Calculated properties

Formula, Symmetry, System, Functional, Remark, Mass-weighted lattice relaxation ΔQ between the 0 and -1 charge states [amu^½ Å], Largest atomic displacement between the 0 and -1 charge states [Å]
InGaZnO4, P2/m, "N on O's site next to a vacancy of O, with its cations ordered, on the O site with 2 Ga + 2 Zn neighbours at a mean 1.99 Å and the O site with 2 Ga + 2 Zn neighbours at a mean 2.03 Å, net spin 1 μB at charge 0 and 0 μB at charge -1", DD-r2SCAN, one charge is never the lowest (negative U), 4.44, 0.34